Simulation summary

compound; case; theory; remark; result
gas-phase reaction CoCp(C2H4)2 → Co(C2H4)2 + Cp; -; PBE0-D3(BJ); not checked against measurements; "bond dissociation enthalpy at 298 K 265.1 kJ/mol; reaction entropy at 298 K and 1 bar 210 J/(mol K)"
polar orthorhombic ZrO2 (space group 29) with cation-site Mg at 6.25% and compensating O vacancies on 3.12% of the O sublattice; (001) film at 0% biaxial strain, one quasi-random Zr30Mg2O62 cell; r²SCAN; "not checked against measurements; linear only in small fields"; "mean static permittivity (at fixed strain) 31.0; static permittivity normal to the film (at fixed strain) 43.8; static permittivity along the long axis a (at fixed strain) 21.2; static permittivity along b (at fixed strain) 27.8; static permittivity along the polar axis c (at fixed strain) 43.8"